DFT results

When monoclinic KPHSe3 in No. 12 is calculated with r²SCAN+rVV10, the electron effective mass is 0.37 m0.
We ran r²SCAN + SOC on rhombohedral MnZrB2O6 in No. 148 and found that its anisotropy constant K is 0.016 MJ/m³ and its MCA energy is 0.010 meV per magnetic atom.
When tetragonal CuPd6W in No. 123 is calculated with r2SCAN, the E_form is -0.1 eV atom⁻¹.
When monoclinic EuCm3(PO4)4 in No. 8 is calculated with r2SCAN, the electron density-of-states effective mass is 17 m0, the effective density of states in the conduction band at 300 K is 1.7e+21 cm^-3, the energy offset of the next same-spin conduction band is 4.35 eV, the separation between the spin-up and spin-down conduction band minima is 3.93 eV, the mh is 22 m0 and the hole DOS mass mdh is 14 m0.
We ran r2SCAN on V2WFe in P4/mmm and found that its net spin moment is 0.2 μB per atom.
When triclinic C18H17NO3S in No. 2 is calculated with HSE06, the computed bandgap is 3.0 eV.
When monoclinic VAl2Li3O6 in No. 12 is calculated with HSE06, the computed min. direct gap is 3.19 eV.
When trigonal SnBi4Se7 in No. 164 is calculated with r²SCAN+rVV10, the band-gap shift per unit pressure is -120 meV/GPa, the computed volume deformation potential of the band gap aV is 3.98 eV, the computed aV (lowest direct gap) is 3.98 eV and the bulk modulus −V(∂P/∂V) is 33.1 GPa.
We ran r2SCAN on cubic Cu5Pd5B2 in No. 216 and found that its 4d-projected electron count per Pd site in the occupied bands is 9.2, its occupied Pd 4d band centre relative to EF is -3.57 eV, its 3d-projected electron count per Cu site in the occupied bands is 9.8, its occupied Cu 3d band centre relative to EF is -2.51 eV, its 2p-projected electron count per B site in the occupied bands is 2.4 and its occupied B 2p band centre relative to EF is -4.85 eV.
When tetragonal In8PdLa2 in No. 123 is calculated with r2SCAN, the average Bader charge of La is 1.24 e, the average Bader charge of Pd is -0.88 e and the average Bader charge of In is -0.20 e.
When tetragonal SnAg3Sc4 in No. 123 is calculated with r2SCAN, the reflectivity (450 nm) is 39 %, the reflectivity (550 nm) is 43 %, the reflectivity (633 nm) is 46 % and the reflectivity (650 nm) is 47 %.
We ran r2SCAN on trigonal Np2BiTl3O9 in No. 164 and found that its V/N is 16 Å3/atom.